Computed values

- europium cadmium antimonide EuCd2Sb2 (P-3m1, No. 164), (0001) surface, 22.3 Å thin film: DFT (PBEsol) net magnetic moment μ 1.40 μ_B/atom
- intermetallic V2Pd3Au3 (Fmmm, No. 69): HSEsol net magnetic moment μ 0.69 μ_B/atom
- tungsten vanadium tin sulfide W2VSnS8 (Imm2, No. 44): r²SCAN+D3(BJ) net magnetic moment μ 0.10 μ_B/atom
- SrNiF4, (010) film, about 7 Å thick (on the ordered crystal's own axes): BEEF-vdW (remark: not the ground state) net magnetic moment μ 0.33 μ_B/atom
- intermetallic Mn2FeCo7 (P1, No. 1): BEEF-vdW net magnetic moment μ 1.99 μ_B/atom
- intermetallic FeNi5(110) (Pmmm, No. 47), 4.0 Å thin film: DFT (PBEsol) net magnetic moment μ 0.99 μ_B/atom
- MnPt2Se6 (C2/m): HSEsol net magnetic moment μ 0.33 μ_B/atom
- YMnFeSi2 (I-4m2), (100) surface, 3.8 Å film: DFT (LDA) net magnetic moment μ 0.82 μ_B/atom
- barium strontium chromium fluoride BaSr2CrF8 (P-1, No. 2), (110) surface, 7.1 Å thin film: r²SCAN+rVV10 net magnetic moment μ 0.33 μ_B/atom
- intermetallic Ti3IrCo2(10-10) (P-3m1, No. 164), 3.7 Å thin film: BEEF-vdW net magnetic moment μ 0.00 μ_B/atom
- hafnium titanium vanadium oxide HfTiV2O8, (100)-cut slab, ≈10-Å-thick layer, indices in the ordered crystal's lattice basis: HISS net magnetic moment μ 0.17 μ_B/atom
- NaNdSe2 (R-3m): DFT (PBEsol) net magnetic moment μ 0.75 μ_B/atom